Computed values

Al-doped 4H-SiC (10^17 cm⁻³) grown at 1400 °C with an anion share of 0.7 | VASP (PBEsol) | common logarithm of the number of holes per cubic centimeter 16.73 | dopant chemical potential relative to saturation -1.34 eV
MoS₂ incorporating 5% WS₂ and 10^16.8 tantalum atoms per cm³, grown at 950 °C with anion share 1 under a hydrogen pressure of 10^−4 bar and subsequently heat-treated at 675 °C | Our DFT code (r2SCAN) (remark: hydrogen from H2 or its compound with the anion, whichever gives it the lower chemical potential) | common logarithm of the number of holes per cubic centimeter 16.69 | log₁₀(solubility/cm⁻³) 20.53 | dopant chemical potential relative to saturation -1.39 eV
GaSe, doped with 10^20.5 cm⁻³ P, grown at 850 °C with anion share 1 and 10^−2 bar of hydrogen, annealed at 500 °C | VASP (PBEsol with hybrid band edges) | common logarithm of the number of holes per cubic centimeter 18.78 | common logarithm of the compensating charge per cubic centimetre 18.96 | dopant chemical potential relative to saturation 0.755 eV
GaAs, doped with 10^18.5 cm⁻³ Zn, grown at 850 °C with anion share 0 | HSE (33% exact exchange) defect energies in mass action | common logarithm of the number of holes per cubic centimeter 18.50 | common logarithm of the compensating charge per cubic centimetre 13.6
InP, doped with 10^18.4 cm⁻³ Mg, grown at 1000 °C with anion share 1 | Our DFT code (r2SCAN) | common logarithm of the number of holes per cubic centimeter 18.31 | common logarithm of the compensating charge per cubic centimetre 15.77 | dopant chemical potential relative to saturation 0.0200 eV
GaS:Cd ([Cd] = 10^17.68 cm⁻³, growth temperature 900 °C, anion share 0.77) | VASP (PBEsol with hybrid band edges) | common logarithm of the number of holes per cubic centimeter 9.087 | common logarithm of the compensating charge per cubic centimetre 17.64 | log₁₀(solubility/cm⁻³) 17.92 | dopant chemical potential relative to saturation -0.0897 eV
GaP:Be ([Be] = 10^17.3 cm⁻³, growth temperature 1000 °C, anion share 0.6) | Our DFT code (r2SCAN) | common logarithm of the number of holes per cubic centimeter 17.26 | common logarithm of the compensating charge per cubic centimetre 12.48 | dopant chemical potential relative to saturation -1.26 eV
GaAs incorporating 50% GaP and 10^19.24 magnesium atoms per cm³, grown at 1000 °C with anion share 0.8 under a hydrogen pressure of 10^−2 bar and subsequently heat-treated at 500 °C | Our DFT code (r2SCAN) | common logarithm of the number of holes per cubic centimeter 19.24 | acceptor depth 0.0300 eV | dopant chemical potential relative to saturation -0.228 eV